At the rev-vdW-DF2 level, a 2D slab of gallium(III) antimonide (GaSb) (bilayer, parallel stacking, Sb over Ga) shows a density of states within about 0.2 eV of the Fermi level of 0.406 states/eV per atom and a binding energy of the two layers of 0.454 J/m². At the SevenNet-l3i5 (machine-learned potential) level, Co2NiCu (P2/m, monoclinic) shows a bulk modulus of 200 GPa. According to rSCAN, NaAgSe (P4/mmm, tetragonal) (superlattice with 2/2 periodicity) (remark: doubtful: it includes the strain energy of another functional's geometry) has a formation energy of -0.6 eV per atom. At the DFT (PBE) level, NiRuSi4 (P4/mmm, tetragonal) (superlattice with 1/1 periodicity) shows a density of states within about 0.4 eV of the Fermi level of 0.350 states/eV per atom. According to DFT (PBE), SnGeC2 (P63mc, hexagonal) has a mean electron effective mass of 0.15 electron masses. At the DFT (PBEsol) level, NiCuIn (P3m1, trigonal) shows a density of states within about 0.4 eV of the Fermi level of 0.633 states/eV per atom. At the DFT (PBEsol) level, Mn2Cu2Cd2AlIn (P4mm, tetragonal) (superlattice with 1/1 periodicity) shows a volume of 15 Å³ per atom. According to PET-OMAD-S (machine-learned potential), TiWAlC (P63mc, hexagonal) has a bulk modulus of 171 GPa. At the GLLB-SC level, cubic SrTiO3 (Pm-3m) (remark: doubtful) shows a hole mass (harmonic mean over directions) of 1.224 m_e. According to DFT-LDA, a 2D slab of molybdenum(IV) selenide (MoSe2) (bilayer, parallel stacking, Se over Mo) has a binding energy of the two layers of 0.235 J/m². According to DFT (PBEsol), MgCd3S4 (P-43m, cubic) has a calculated band gap of 1.4 eV. According to DFT (r2SCAN), Ca3La3Pb2 (R-3m, rhombohedral) (superlattice with 2/2 periodicity) has a density of states within about 0.4 eV of the Fermi level of 0.764 states/eV per atom. At the PET-OMat-S (machine-learned potential) level, InGaAlAs3 (Pm, monoclinic) (superlattice with 1/1 periodicity) shows a formation energy of -0.3 eV per atom. At the DFT (PBEsol) level, NaLiTe (P4/nmm, tetragonal) shows a formation energy of -1.0 eV per atom. At the DFT (PBEsol) level, CuRh (R-3m, rhombohedral) (superlattice with 1/1 periodicity) shows a volume of 13 Å³ per atom. At the PET-OMAD-S (machine-learned potential) level, GaAlSbAs (Pm, monoclinic) (superlattice with 1/1 periodicity) shows a formation energy of -0.2 eV per atom. At the DFT (PBEsol) level, Rb2Li2SeS (P21/m, monoclinic) (superlattice with 4/4 periodicity) shows a mean electron effective mass of 0.28 electron masses. At the DFT (PBE) level, SnGeSeS (Pm, monoclinic) (superlattice with 2/2 periodicity) shows a density of 5.139 g/cm³, a mean distance to the nearest neighbour of 2.674 Å, a lattice constant a of 7.012 Å, a lattice constant b of 4.036 Å, a lattice constant c of 14.00 Å and a β of the conventional cell of 99.50 °. At the DFT (PBE) level, AgPt (Pmmn) (2 + 2 superlattice) shows a density of 15.19 g/cm³, a mean distance to the nearest neighbour of 2.800 Å, a lattice constant a of 2.800 Å, a lattice constant b of 4.093 Å, a lattice constant c of 5.777 Å and a mean distance from Ag to its 12 nearest neighbours of 2.873 Å. According to WC, MoWGe2Si2 (Cmmm, orthorhombic) (superlattice with 1/1 periodicity) has a density of states within about 0.4 eV of the Fermi level of 0.197 states/eV per atom. According to DFT-LDA, PdCoSi2 (Pmmn, orthorhombic) has a density of states within about 0.4 eV of the Fermi level of 0.443 states/eV per atom, a spin polarisation near the Fermi level of -17.17 % and a largest spin moment on one atom of 0.288 μB. According to hybrid DFT (HSE06), a sheet of MoTe2 (two layers, turned 180°, Te over Te) has an ionization potential of 5.2 eV. According to PBE+D3(BJ), a 2D slab of PtSSe has a formation energy of -0.3 eV per atom. At the revPBE level, HfWN2 (P-6m2) (remark: doubtful: it includes the strain energy of another functional's geometry) shows a formation energy of -0.7 eV per atom. At the DFT (PBEsol) level, CrFe (P4/mmm, tetragonal) (superlattice with 3/3 periodicity) shows a volume of 11 Å³ per atom. At the DFT (PBEsol) level, LaScTaNbO8 (Cm) (2 + 2 superlattice) shows a formation energy of -3.1 eV per atom. According to rVV10, a sheet of WSeTe (two layers, turned 180°, Se over W) (remark: doubtful) has an electron affinity of 3.4 eV. At the DFT (PBEsol) level, CdMgTe2 (I-42d, tetragonal) shows a volume of 34 Å³ per atom. At the HSE06@PBE level, a 2D slab of Ga2TeSe (double layer, interlayer rotation 180°, Se at the Ga top site) shows a calculated band gap of 1.6 eV. According to rev-vdW-DF2, SnPtSe2S2 (Cm, monoclinic) (superlattice with 3/3 periodicity) has a density of 6.611 g/cm³, a mean distance to the nearest neighbour of 2.500 Å, a lattice constant a of 34.17 Å, a lattice constant b of 3.725 Å, a lattice constant c of 6.434 Å and a β of the conventional cell of 99.51 °. At the PET-OMAD-S (machine-learned potential) level, Na2Bi2S3Se (Imm2, orthorhombic) shows a volume of 24 Å³ per atom. According to SevenNet-0 (machine-learned potential), In4AsPSb2 (Pc, monoclinic) (superlattice with 2/2 periodicity) has an elastic Debye temperature of 160.0 K.